First-principles data

Formula & Case & Theory & Remark & BE(Mo 3d5/2) relative to the Fermi edge with single-line experimental calibration [eV] & ΔBE(Mo 3d5/2) vs. the substrate peak [eV] & Initial-state contribution to the Mo 3d5/2 core-level shift relative to the substrate peak [eV] & Core-hole screening contribution to the Mo 3d5/2 BE shift relative to the substrate signal [eV] \\
\hline
Mo(110), with half a layer of O in threefold hollows (2×1) & surface Mo atom (bonded to O and 10 Mo, and to Cl of the adsorbate; 1.1 Å below the adsorbate-free surface's top heavy atom; one of 2 alike) beside reacted Si(nPr)Cl3 (split into C3H7Cl2Si (on O) and Cl (on Mo)), coverage 0.89 per nm² & r2SCAN ΔSCF on r2SCAN+rVV10 geometries & its lab check passed, but had no case like this; other products may be lower & 228.10 & 0.21 & 0.36 & -0.15 \\